With optB88-vdW//rev-vdW-DF2, we obtain for H loss from SiH2I* to give SiHI* and H* on the Si-terminated (10-11) facet of hexagonal-phase MoSi2 (remark: the same calculation in rev-vdW-DF2 missed its lab check; the surface itself rearranges; no saddle, as the path falls straight to the products) an E_max(proposed path) − E(adsorbed reactant) of 0.03 eV.
With RPBE//rev-vdW-DF2, we obtain for the reaction AlH2(Me-amd)* → AlH(Me-amd)* + H* on Rh(111) (Me-amd: N,N'-dimethylacetamidinate) (remark: a bond is so stretched that an adsorbate may be little more than its pieces; the path may not begin at the reactant's pose; no saddle was found on the path) an E_max(proposed path) − E(adsorbed reactant) of 0.00 eV.
With rev-vdW-DF2, we obtain for the reaction Al(CH3CH(CH2)CH3)2(EtCp)* → Al(CH3CH(CH2)CH3)2* + (EtCp)* on Al/Ir-terminated IrAl(110) (remark: this method missed its lab check; no saddle was found on the path) an E_max(proposed path) − E(adsorbed reactant) of 0.53 eV and an E_max of the proposed path vs. gas-phase reactant of -2.83 eV.
With optB88-vdW//rev-vdW-DF2, we obtain for the reaction Al(CH3CH(CH2)CH3)2Br* → Al(CH3CH(CH2)CH3)2* + Br* on Al/Sc-terminated Al3Sc(111) (remark: the same calculation in rev-vdW-DF2 missed its lab check; no saddle, as the path falls straight to the products) an E_max(proposed path) − E(adsorbed reactant) of 0.05 eV and an E_max of the proposed path vs. gas-phase reactant of -1.99 eV.
Calculations on the reaction MoOCl4* → MoCl4* + O* on Mo(321) precovered with 10.8 O per nm² (1.11 nm² cell) with r2SCAN+rVV10//rev-vdW-DF2 (remark: the same calculation in rev-vdW-DF2 missed its lab check on clean surfaces' barriers; the layer rearranges into a higher form than its reference, and a lower one may exist; it may split as it lands; the barrier may be far too high, as the top wasn't joined to the reactant; no saddle, as the path falls straight to the products) yield an E_max(proposed path) − E(adsorbed reactant) of 0.57 eV.
Calculations on the dissociation of Ru(acac)2* into Ru(acac)* and acac* on the Ru(10-11) surface (acac: acetylacetonate) with rev-vdW-DF2 (remark: this method missed its lab check; no saddle, and the path may rise further) yield an E_max(proposed path) − E(adsorbed reactant) of 1.15 eV.
With r2SCAN+rVV10//rev-vdW-DF2, we obtain for the reaction Zn(C2H5)F* → Zn(C2H5)* + F* on Ir(111) (remark: the same calculation in rev-vdW-DF2 missed its lab check; no saddle was found on the path; the top lies below the separated reactants or products) an E_max(proposed path) − E(adsorbed reactant) of 0.21 eV and an E_max of the proposed path vs. gas-phase reactant of -1.55 eV.
With optB88-vdW//rev-vdW-DF2, we obtain for the reaction WOCl2* → WCl2* + O* on W(110) (remark: the same calculation in rev-vdW-DF2 missed its lab check; no saddle, as the path falls straight to the products) an E_max(proposed path) − E(adsorbed reactant) of 0.36 eV.
Calculations on the reaction MoHCp2* → MoH(Cp)* + (Cp)* on Mo/N-terminated β-Mo2N(001) with RPBE//rev-vdW-DF2 (remark: no saddle, as the path falls straight to the products; the top lies below the separated reactants or products) yield an E_max(proposed path) − E(adsorbed reactant) of -0.07 eV.
With rev-vdW-DF2, we obtain for the reaction SiH3Cl* → SiH3* + Cl* on Si-terminated IrSi(011) (axes b < a < c) (remark: this method missed its lab check; no saddle, as the path falls straight to the products; further bonds break past the saddle; the top lies below the separated reactants or products) an E_max(proposed path) − E(adsorbed reactant) of -0.03 eV and an E_max of the proposed path vs. gas-phase reactant of -0.42 eV.
With optB88-vdW//rev-vdW-DF2, we obtain for the bond-breaking step that turns adsorbed SiH3Cl into adsorbed SiH3 plus chlorine adatom on Si/Ti-terminated Ti5Si3(0001) (remark: the same calculation in rev-vdW-DF2 missed its lab check; the program warned about an electronic state; an earlier saddle may be higher; it probably has a faster way to split; no saddle, and the path may rise further) an E_max(proposed path) − E(adsorbed reactant) of 0.02 eV and an E_max of the proposed path vs. gas-phase reactant of -2.52 eV.
Calculations on the reaction Al(C2H5)2(EtCp)* → Al(C2H5)2* + (EtCp)* on Al-terminated RuAl(100) with RPBE//rev-vdW-DF2 (remark: no saddle, and the path may rise further) yield an E_max(proposed path) − E(adsorbed reactant) of 0.00 eV and an E_max of the proposed path vs. gas-phase reactant of 0.10 eV.